When monoclinic Ca3V2O8(100) with a monoclinic MoO2(100) overlayer, coincidence cell 2 is calculated with r²SCAN+rVV10, the minimum distance across the interface d_min is 1.99 Å and the interface dipole potential step ΔV is 0.739 eV. When tetragonal HfO2(001) contacted by tetragonal CoPt(100), coincidence cell 2 is calculated with r²SCAN+rVV10 with HSE06 band edges (remark: this method failed a lab check: a barrier's change between two metals on one substrate), the Ec − EF at the interface is 1.73 eV and the EF − Ev at the interface is 4.58 eV. When cubic KCl(100) with a cubic CoSi(100) overlayer is calculated with r²SCAN+rVV10 (remark: this method failed a lab check: work of separation), the work of separation W_sep is 0.663 J m⁻². We ran r²SCAN+rVV10 on Fd-3m LuIr2(111) on P42/mnm MgF2(101) (remark: this method failed a lab check: work of separation) and found that its work of separation W_sep is 1.24 J m⁻².